Calculated properties

compound	space group	theory	calculated SOC-corrected band gap [eV]
Pd3PtCu2	Cmmm	r2SCAN	0.00
La3Mg3Ir2Au	P-62m	r2SCAN	0.00
ordered LaPt2Sb1.5As0.5	P-4m2	HSE06	0.00
PdAuGa4	P4/mmm	r2SCAN	0.00
Rh2IrGe4	C2/m	r2SCAN	0.00
La2IrSi	Amm2	r2SCAN	0.00
La4CoInBi	Cmcm	r2SCAN	0.00
Y3PtAl5	P-62m	r2SCAN	0.00
FePt2Ag	R-3m	r2SCAN	0.00
Ag5AuTe6	C2/m	r2SCAN+rVV10	0.00
FrGaGe	P-6m2	r2SCAN	0.00
Ca3Ag2Sn4	C2/m	r2SCAN	0.00
Hf6Fe5Cu	Immm	r2SCAN	0.00
CuPd2PtO6	Cmmm	r2SCAN+U	0.00
Ta2Co2Au	P4/mbm	r2SCAN	0.00
Ca4Sb3	I-43d	r2SCAN+rVV10	0.00